[r²SCAN on HSE06 geometries] wurtzite gallium nitride (P63mc, #186), H in an interstitial position neighboring a N self-interstitial, charge +1, spin 1/2, about C1 symmetry, nucleus: Ga with 4 N at 1.95 to 1.97 Å, 2.91 Å from the atom with the most spin (remark: the isotropic part lacks core polarization; in a test radical the isotropic part was over 25% off the all-electron value): isotropic ⁶⁹Ga hyperfine coupling a = -12.0 MHz, axial ⁶⁹Ga hyperfine coupling b (A∥ = a + 2b) = 0.81 MHz
[DD-PBE0 on HSE06 geometries] InGaZnO4 (P2/m), Zn on In's site, Ga and Zn ordered in rows, charge 0, spin 1/2, on the In site with 6 O at a mean 2.19 Å, about C2h symmetry, nucleus: Ga with 5 O at 1.87 to 2.17 Å, 3.89 Å from the atom with the most spin, mean of 2 alike (remark: the isotropic part lacks core polarization): isotropic ⁶⁹Ga hyperfine coupling a = -4.47 MHz, axial ⁶⁹Ga hyperfine coupling b (A∥ = a + 2b) = -0.11 MHz
[HSE06 hybrid DFT] beta-gallium oxide, As replacing O, charge +2, spin 1/2, on the O site with 3 Ga at a mean 1.91 Å, about C1 symmetry, nucleus: Ga with 5 O at 1.91 to 2.07 Å and 1 As at 2.48 Å, 2.48 Å from the atom with the most spin (remark: this charge is never the stable one; the isotropic part lacks core polarization): isotropic ⁶⁹Ga hyperfine coupling a = 210 MHz, axial ⁶⁹Ga hyperfine coupling b (A∥ = a + 2b) = 18.5 MHz